Computed values

1. Sr₂₁Gd₂O₂₄(401̄) surface (space group #10): r²SCAN surface energy 0.6 J/m^2
2. ZnNi9O10 (space group P-1), (2-21) surface: r2SCAN+U surface energy 1.1 J/m^2
3. Ba₄SiN₄(110) surface (space group #218): r2SCAN+rVV10 surface energy 1.1 J/m^2
4. PtP4F12 (space group I-43m), (110) surface: r2SCAN+rVV10 surface energy 0.1 J/m^2
5. EuSc22HfTe12S24 (space group Pmm2), (010) surface: r2SCAN+rVV10 surface energy 0.5 J/m^2
6. Si₅B₁₁C₅P₁₁(100) surface (space group #25): r2SCAN+rVV10 (remark: may be polar) surface energy 2.7 J/m^2
7. Be₅Sb₂Te₄(100) surface (space group #119): r2SCAN+rVV10 surface energy 0.7 J/m^2
8. V₁₈PtSi₁₈As₁₇(001) surface (space group #99): r²SCAN surface energy 1.0 J/m^2
9. K₃BiO₃(100) surface (space group #217): r²SCAN surface energy 0.2 J/m^2
10. PtRuP₈F₂₄(111) surface (space group #35): r2SCAN+rVV10 surface energy 0.1 J/m^2
11. CdTa₃S₆(0001) surface (space group #182): r²SCAN surface energy 0.4 J/m^2
12. Hf₂N₃H₂(0001) surface (space group #194): r2SCAN+D4 surface energy 0.2 J/m^2
13. PdMo₁₃S₂₆(0001) surface (space group #146): r2SCAN+rVV10 surface energy 0.2 J/m^2
14. CoAuO₂(112̄0) surface (space group #194), non-spin-polarized: r2SCAN+U surface energy 1.7 J/m^2
15. LiCa₂ZnAsTe₂(011̄8) surface (space group #160): r²SCAN surface energy 0.4 J/m^2
16. monoclinic barium bismuth oxide(111) surface (space group #12): r²SCAN (remark: perhaps lowered by a distortion) surface energy 0.6 J/m^2